Formula & Case & Theory & Remark & Newly formed Ru-Si bond length in the product [Å] & Newly formed O-Si bond length in the product [Å] \\
\hline
silicon (100) surface, 2×1 dimer reconstruction, with one hydrogen atom on each dimer atom & reaction Ru(acac)2(CO)2 → Ru(acac)(CO)2* + acac* (opening one of the surface's Si-Si bonds; Ru(acac)2(CO)2 = bis(acetylacetonato)dicarbonylruthenium), supercell area of 2.36 nm² & r2SCAN+rVV10 & other bonds change too & 2.32 & 1.68 \\